First-principles data

| formula | system | method | shortest adsorbate–surface N–Hf distance [Å] | shortest H···O hydrogen-bond distance (adsorbate N-H donor) [Å] | maximum change in N–H bond length upon adsorption [Å] | largest change in nitrogen-nitrogen bond length on adsorption [Å] |
|---|---|---|---|---|---|---|
| N2H4 on clean monoclinic HfO2(-111) | intact molecule, surface coverage 0.76 nm^-2 | r2SCAN+rVV10 | 2.44 | 1.88 | 0.030 | 0.022 |